DFT results

According to DFT (PBE), GePtF6 [R-3m] has an effective mass of electrons of 1.20 m_0.
According to AM05, ordered In0.5Al0.5P0.5As0.5 [R3m] has an effective mass of electrons of 0.08 m_0.
At the DFT (PBE) level, ordered Sc0.5In0.5N [R-3m] (under uniaxial strain of +4.5% in the [1-100] direction) shows an effective mass of electrons of 0.21 m_0.
According to DFT (PBEsol), CsBSe3 [P2_1/c] (under uniaxial strain of -1% in the [010] direction) (remark: doubtful: the differences between the cells may be largely numerical noise or rounding) has an effective mass of electrons of 1.08 m_0.
At the LDA+U level, ordered Sr0.5Ca0.5ZrO3 [P4/mmm] shows an effective mass of electrons of 0.48 m_0.
According to r2SCAN meta-GGA, scheelite SrWO4 [I41/a] has an effective mass of electrons of 3.01 m_0.
According to r2SCAN+D3(BJ), SrCdF4 [P4/mmm] has an effective mass of electrons of 0.52 m_0.
At the DFT-LDA level, o-HfO2 [Pca2_1] (+3% biaxial strain parallel to (001)) shows an effective mass of electrons of 1.77 m_0.